Computed values

At the rev-vdW-DF2 level, CH3NHCHCH2/Co(0001) (remark: this method missed its lab check on binding energies) shows a ΔG of adsorption at 200 °C and a pressure of 10 Pa, harmonic adsorbate model of -0.14 eV, a ΔG of adsorption at 300 °C and a pressure of 10 Pa, harmonic adsorbate model of 0.15 eV and a ΔG of adsorption at 400 °C and a pressure of 10 Pa, harmonic adsorbate model of 0.44 eV. At the r2SCAN+rVV10//rev-vdW-DF2 level, N(CH3)3 adsorbed on Ru(0001) (remark: the same calculation in rev-vdW-DF2 missed its lab check on binding energies) shows a ΔG of adsorption at 200 °C and a pressure of 10 Pa, harmonic adsorbate model of -0.27 eV, a ΔG of adsorption at 300 °C and a pressure of 10 Pa, harmonic adsorbate model of -0.01 eV and a ΔG of adsorption at 400 °C and a pressure of 10 Pa, harmonic adsorbate model of 0.24 eV. According to r2SCAN+rVV10//rev-vdW-DF2, Ni(CH2CHCH2)2 adsorbed on Al/Ni-terminated NiAl(110) (remark: the same calculation in rev-vdW-DF2 missed its lab check on binding energies) has a ΔG of adsorption at 200 °C and a pressure of 10 Pa, harmonic adsorbate model of 0.24 eV, a ΔG of adsorption at 300 °C and a pressure of 10 Pa, harmonic adsorbate model of 0.52 eV and a ΔG of adsorption at 400 °C and a pressure of 10 Pa, harmonic adsorbate model of 0.79 eV. At the r2SCAN+rVV10//rev-vdW-DF2 level, MoO2/Mo(110) (remark: the same calculation in rev-vdW-DF2 missed its lab check on binding energies; some starts fell apart, so it may be short-lived) shows a ΔG of adsorption at 200 °C and a pressure of 10 Pa, harmonic adsorbate model of -5.18 eV, a ΔG of adsorption at 300 °C and a pressure of 10 Pa, harmonic adsorbate model of -4.89 eV and a ΔG of adsorption at 400 °C and a pressure of 10 Pa, harmonic adsorbate model of -4.60 eV. According to optB88-vdW//rev-vdW-DF2, CH3CHNC(CH3)NC(CH2)CH3 adsorption on Ni-terminated δ-Ni2Si(100), axes ordered b < a < c (remark: the same calculation in rev-vdW-DF2 missed its lab check on binding energies) has a ΔG of adsorption at 200 °C and a pressure of 10 Pa, harmonic adsorbate model of -1.39 eV, a ΔG of adsorption at 300 °C and a pressure of 10 Pa, harmonic adsorbate model of -1.05 eV and a ΔG of adsorption at 400 °C and a pressure of 10 Pa, harmonic adsorbate model of -0.70 eV. At the optB88-vdW//rev-vdW-DF2 level, H2* on Al-terminated Al3Ta(110) (remark: the same calculation in rev-vdW-DF2 missed its lab check on binding energies) shows a ΔG of adsorption at 200 °C and a pressure of 10 Pa, harmonic adsorbate model of 0.63 eV, a ΔG of adsorption at 300 °C and a pressure of 10 Pa, harmonic adsorbate model of 0.76 eV and a ΔG of adsorption at 400 °C and a pressure of 10 Pa, harmonic adsorbate model of 0.89 eV. At the RPBE//rev-vdW-DF2 level, AlBr3/W(110) (remark: the same calculation in rev-vdW-DF2 missed its lab check on binding energies; a pose with a barely broken bond is lower; some starts fell apart, so it may be short-lived) shows a ΔG of adsorption at 200 °C and a pressure of 10 Pa, harmonic adsorbate model of -0.23 eV, a ΔG of adsorption at 300 °C and a pressure of 10 Pa, harmonic adsorbate model of 0.03 eV and a ΔG of adsorption at 400 °C and a pressure of 10 Pa, harmonic adsorbate model of 0.28 eV. According to r2SCAN+rVV10//rev-vdW-DF2, Ni/Si-terminated NiSi(111) with adsorbed SiCl3I (remark: the same calculation in rev-vdW-DF2 missed its lab check on binding energies) has a ΔG of adsorption at 200 °C and a pressure of 10 Pa, harmonic adsorbate model of 0.67 eV, a ΔG of adsorption at 300 °C and a pressure of 10 Pa, harmonic adsorbate model of 0.92 eV and a ΔG of adsorption at 400 °C and a pressure of 10 Pa, harmonic adsorbate model of 1.17 eV.